solid Au(CNtBu)(CF3) (CF3 has SMILES F[C-](F)F), molecular crystal, space group P21/c, 8 formula units per primitive cell, an ordered model of a disordered crystal by r2SCAN-D4//rev-vdW-DF2 (remark: the same calculation in rev-vdW-DF2 missed its lab check on differences between like compounds) => molar sublimation enthalpy Δ_subH_m(298 K) 104.9 kJ mol⁻¹
pristine Mo(110) after an uptake of 3.6 Cl atoms nm⁻², recoil ejection of MoCl from the surface, kick along the outward normal to the group MoCl as a whole with ligands that it shared with its neighbours, which has 10 Mo-Mo and 2 Cl-Mo bonds to the surface and whose Mo lies 1.92 Å below the highest atom, 0.84 nm² cell at 0 K, one trajectory after a recoil of 9.604 eV by r2SCAN molecular dynamics => net spin moment inside the atomic spheres of the MoCl at 15.01 fs 0.00 Bohr magnetons, net spin moment inside the atomic spheres of the MoCl at 30.72 fs 0.00 Bohr magnetons, net spin moment inside the atomic spheres of the MoCl at 48.08 fs 2.76 Bohr magnetons, net spin moment inside the atomic spheres of the MoCl at 64.49 fs 3.18 Bohr magnetons, net spin moment inside the atomic spheres of the MoCl at 86.3 fs 3.55 Bohr magnetons, net spin moment inside the atomic spheres of the MoCl at 113.36 fs 3.84 Bohr magnetons
reaction RuO(chd)* → Ru(chd)* + O* on Ru(10-15) precovered with 11.8 O per nm², 1.35 nm² cell, chd: 1,3-cyclohexadiene by RPBE//rev-vdW-DF2 (remark: the layer rearranges into a higher form than its reference, and a lower one may exist; the search may have missed a lower arrangement of the layer; it binds differently on the clean surface) => ΔEa,app (covered − clean), with gas-phase reference states 2.75 eV
α-cristobalite SiO2(101) with 4.9 single silanols per nm², band of the antisymmetric In-C stretch of CH3 bonded to In (one mode per cell) at the reacting site after the step Hf-O-H* + InMe3 → Hf-O-InMe2* + CH4 (earlier: HfCl4 binds at O-H and loses Cl as HCl, then H2O replaces the grafted group's Cl with OH, releasing HCl (three times)), 1.6 nm² cell by PBEsol (remark: the product may have lower forms) => mean internuclear distance r of the bonds taking part in the stretch 2.129 Å
the gas-phase protolysis WH3Br2 + H2 → WH4Br + HBr by collision-limit rate theory on ωB97M-V//ωB97X-D3(BJ) (remark: this method missed its lab check on rates; no saddle was found, and the real rate may be far lower; strong spin-orbit coupling is left out) => upper bound on log10(reaction probability per collision) at 100 °C (high-pressure limit) -19.0, upper bound on log10(reaction probability per collision) at 200 °C (high-pressure limit) -14.8, upper bound on log10(reaction probability per collision) at 300 °C (high-pressure limit) -12.1, upper bound on log10(reaction probability per collision) at 400 °C (high-pressure limit) -10.2
BP (F-43m) with a substitutional tin concentration of 2.7×10²¹ cm⁻³ (6.25% of the boron sublattice), periodic array of neutral dopants, at the undoped r2SCAN lattice, no spin-orbit coupling by r2SCAN (remark: the same calculation in HSE06 missed its lab check) => computed shift in band-gap energy when the undoped host is given as many electrons, balanced by a uniform positive background charge -0.020 eV, electron optical effective mass (undoped host, same electron concentration, jellium background) 0.443 m_e, unscreened plasma energy ħω_p of the undoped host at the same electron density in jellium 2.89 eV
wurtzite AlN [P63mc], Hf on Al's site next to a vacancy of Al, charge 0, spin 1, about Cs symmetry, nucleus: Al with 4 N at 1.87 to 1.89 Å, 1.87 Å from the atom with the most spin, mean of 2 alike, the lower in isotropic coupling's size of 2 such by PBEsol on HSE06 geometries (remark: the sign means little, as η is near 1) => quadrupole coupling constant CQ(²⁷Al) -3.16 MHz
Re substituted at the Ta position in non-crystalline Ir45Ta55, mean over sites by r2SCAN (remark: not checked against measurements; a learned potential made the glass; only 2 sites gave a value; sites were chosen for an easy hop of the host's atom) => E_bind to an adjacent Ta vacancy (> 0 for attraction) -0.86 eV, ΔE‡ for the hop into a neighboring Ta vacancy 1.04 eV
low-density a-InGaZnO4 model with ρ = 5.24 g·cm⁻³, O atom (bonded to 2 Ga and 1 Zn; 3.17 Å from the defect) at interstitial H (charge +1; as a hydroxyl; nearest metals Ga at 2.4 Å, In at 2.6 Å, Zn at 2.7 Å, Ga at 2.9 Å and Zn at 3.4 Å) by HSE06 on r2SCAN geometries (remark: such values missed their lab check; a learned potential made the glass) => NQCC C_Q for ¹⁷O 5.11 MHz
GaAs, Au incorporated on the Ga sublattice, net spin 3 μB at charge +1 and 2 μB at charge 0 by HSE06 (remark: the spin is unsure; one charge would lose its carrier to a band) => charge-state transition level (+1/0) referenced to the VBM -0.04 eV, charge-state transition level (+1/0) under the CBM 1.38 eV
substitutional N on an O site near the amorphous Al2O3/amorphous InGa3Zn2O8 interface, 2.5 Å into the amorphous InGa3Zn2O8 from interface 1, at a site bonded to 2 Ga + 2 Zn by HSE06 (remark: one site in one model; a metastable level; this method missed its lab check; includes rebonding) => E − EV of amorphous InGa3Zn2O8 for the vertical 0 → -1 transition 3.26 eV, E_relax after vertical transition (0 → -1) 1.61 eV, E − EV of amorphous InGa3Zn2O8 for the vertical -1 → 0 transition 0.50 eV, E_relax after vertical transition (-1 → 0) 1.15 eV, configuration-coordinate difference ΔQ between the 0 and -1 charge states 6.4 amu^½ Å
Si, S substitutional, charge +1, spin 1/2, about Td symmetry, nucleus: Si with 4 Si at 2.35 to 2.37 Å, 3.77 Å from the atom with the most spin, mean of 12 alike by HSE06 => local spin population from Voronoi analysis 0.009 electrons, s-orbital spin population in the atom's PAW sphere 0.001 electrons, p contribution to the site's PAW-sphere spin magnetisation 0.001 electrons, integrated d spin density inside the atomic PAW sphere 0.001 electrons
TS2 structure on the Ti–O cleavage pathway of Ti(OH)F2-OTi(OH)3 (a molecular model of TiO2) reacting with HCl in water, 3 further explicit waters, etchant at 1 mol/L, its parts already together, a path on which the metal first binds the new group; at this point: Ti-O breaks by ωB97M-V/SMD//B3LYP-D4 => Wiberg bond index of the Ti–O bond to the leaving group 0.04, IAO charge on the central Ti atom 1.50 e, IAO partial charge of the leaving oxygen atom -0.77 e
θ-TaN [P-6m2], Cr migration by the vacancy mechanism, path: the lowest for long-range travel within one plane, on Ta's site, paired with a vacancy of Ta by PBEsol (remark: a rival form or path lies close; a doubtful electronic state; not checked against measurements) => energy barrier to migration with the cell volume changed hydrostatically by -1.5% 3.448 eV, energy barrier to migration with the cell volume changed hydrostatically by +1.5% 3.235 eV, activation energy for migration under -2% biaxial strain in the (001) plane 3.566 eV, minimum hopping barrier among orientations at ε = -1% under uniaxial stress σ ∥ [100] 3.287 eV, minimum hopping barrier among orientations at ε = +1% under uniaxial stress σ ∥ [100] 3.259 eV
a-HfO2 on a-Al2O3, O vacancy (charge 0; 5.1 Å into the amorphous HfO2 from the interface; nearest its centre are Hf at 2.2 Å, Hf at 2.2 Å and Hf at 2.3 Å) in a stack by PBEsol on HSE06 geometries (remark: atoms' shifts narrowly missed their lab check; one small model of the interface) => initial-state contribution to the defect-induced O 1s binding-energy shift of an atom 3.8 Å from the defect's center -0.02 eV, initial-state contribution to the defect-induced Hf 4f binding-energy shift of an atom 3.8 Å from the defect's center 0.02 eV
MoSi2 [#139], 0.2 at.% excess Si by PBEsol + dilute-defect thermodynamics (remark: the same calculation in r2SCAN missed its lab check on diffusion in compounds; a lower path may exist; may not be converged with the cell's size) => Q_eff (Mo vacancy, ∥ c, 300 °C), formation plus migration 7.28 eV, Arrhenius activation energy of Dc for the Mo antisite-vacancy pair at 300 °C, including defect formation and migration 13.17 eV, Arrhenius activation energy of Dc for the Si antisite-vacancy pair at 300 °C, including defect formation and migration 6.43 eV, Q2V,eff (∥ c, 300 °C), E_f,2V + Em,2V 7.70 eV, c-axis effective activation energy for diffusion mediated by Mo interstitials at 300 °C, E_f + Em 13.43 eV, c-axis effective activation energy for diffusion mediated by Si interstitials at 300 °C, E_f + Em 6.61 eV